Simulation summary

* ordered GaP$_{0.2}$As$_{0.8}$ in No. 160, +2% equibiaxial strain in (0001): GFN1-xTB (tight binding) energy relative to the unstrained cell 6.863 meV/atom, mean in-plane stress, positive in tension 2.267 GPa